Computed values

Co2Al2Ge (P-3m1), neutral germanium-on-aluminum antisite, 30-atom cell by r2SCAN => electronic density of states near the Fermi level (within about 0.4 eV) 0.549 states/eV per atom
ordered Ta0.75Nb0.25C (Fmm2) by optB88-vdW => electronic density of states near the Fermi level (within about 0.4 eV) 0.751 states/eV per atom
Fe3IrSi4 (R3), silicon-site germanium (next to 6 Fe, 1 Ir and 6 Si), 1 in 16 by BEEF-vdW => electronic density of states near the Fermi level (within about 0.4 eV) 0.694 states/eV per atom, spin polarization ratio near the Fermi energy -29.08 %, total spin magnetic moment of the cell 11.41 Bohr magnetons, maximum local spin moment 1.077 Bohr magnetons
MnNiAl2 (P4/mmm) by HISS => electronic density of states near the Fermi level (within about 0.4 eV) 0.260 states/eV per atom, spin polarization ratio near the Fermi energy -6.68 %, maximum local spin moment 3.568 Bohr magnetons